DFT results

formula & symmetry & case & functional & remark & highest Γ-point phonon frequency [cm⁻¹] \\
\hline
Mg3HgSe3Te & P3m1 & +1.2% (11-20) biaxial strain & PET-OMat-S+D3(BJ) (machine-learned potential) & without LO-TO splitting & 296 \\
ZrSn2S2Se4 & P3m1 & - & HSE06+D3(BJ) & without LO-TO splitting & 339 \\